DFT results

With r²SCAN on HSE06 geometries, we obtain for the Li–Be complex (LiGa–BeGa) in beta-gallium oxide (No. 12) (charge 0, spin 1/2, on the Ga site with 4 O at a mean 1.84 Å and the Ga site with 4 O at a mean 1.84 Å, about C1 symmetry, nucleus: Be with 3 O at 1.61 to 1.65 Å, part of the defect, 3.09 Å from the atom with the most spin) an isotropic ⁹Be HFCC a_iso of 2.21 MHz, a ⁹Be anisotropic hyperfine parameter b (A∥ = a + 2b) of -0.72 MHz, a CQ(⁹Be) of 1.62 MHz and a site spin magnetisation (Voronoi-cell integration) of -0.003 electrons.